Computed values

With DFT-r2SCAN, we obtain for TaMoCo$_{3}$Si (P6$_{3}$mc) a total magnetic moment per atom of 0.2 Bohr magnetons per atom.
With DFT-r2SCAN, we obtain for Hg9Te7 (P3m1) a total magnetic moment per atom of 0.0 Bohr magnetons per atom.
Calculations on V$_{3}$W$_{2}$Os$_{3}$ (P$\bar{4}$m2) with DFT-r2SCAN yield a total magnetic moment per atom of 0.0 Bohr magnetons per atom.
With r2SCAN+rVV10, we obtain for SrCaMn4N4 (P-3m1) a total magnetic moment per atom of 0.0 Bohr magnetons per atom.
Calculations on FeBO3 (P-31c) with DFT-r2SCAN yield a total magnetic moment per atom of 0.0 Bohr magnetons per atom.
Calculations on MnSn$_{2}$F$_{6}$ (P2$_{1}$/c) with r2SCAN+U yield a total magnetic moment per atom of 0.0 Bohr magnetons per atom.
With DFT-r2SCAN, we obtain for wolframite-type GaTaO4 (P2/c) a total magnetic moment per atom of 0.0 Bohr magnetons per atom.
With DFT-r2SCAN, we obtain for L12 TiPt$_{3}$ a total magnetic moment per atom of 0.0 Bohr magnetons per atom.
Calculations on TlI$_{3}$ (thallous triiodide) (Pnma) with r2SCAN+rVV10 yield a total magnetic moment per atom of 0.0 Bohr magnetons per atom.
Calculations on GaBr$_{3}$ (gallium bromide) (I222) with r2SCAN+D4 yield a total magnetic moment per atom of 0.0 Bohr magnetons per atom.
With r2SCAN+rVV10, we obtain for CdMn$_{3}$S$_{4}$ (Pmn2$_{1}$) (remark: the magnetic order is undecided) a total magnetic moment per atom of 0.0 Bohr magnetons per atom.
Calculations on TaAs (tantalum monoarsenide) (I4$_{1}$md) with r2SCAN+rVV10 yield a total magnetic moment per atom of 0.0 Bohr magnetons per atom.
With r2SCAN+rVV10, we obtain for ThIrBr (P4/nmm) a total magnetic moment per atom of 0.0 Bohr magnetons per atom.
With DFT-r2SCAN, we obtain for TmRe (Pm$\bar{3}$m) (remark: 4f moments left out) a total magnetic moment per atom of 0.6 Bohr magnetons per atom.
Calculations on monoclinic potassium trifluorochromate(II) with DFT-PBE yield a total magnetic moment per atom of 0.0 Bohr magnetons per atom.
Calculations on NbAlSe₄Br₄ (P1̄) with r2SCAN+D4 yield a total magnetic moment per atom of 0.0 Bohr magnetons per atom.